Calculated properties

Q: What does r²SCAN give for C15 SrIr$_{2}$?
A: The E$_{f}$ is -0.3 eV per atom.

Task: estimate the r²SCAN result for Rb$_{3}$V$_{5}$O$_{14}$ [P31m, no. 157].
Answer: powder SHG coefficient 11.5 pm/V, maximum SHG coefficient d for parallel pump and harmonic polarizations 15.9 pm/V and Miller's delta 0.417 pm/V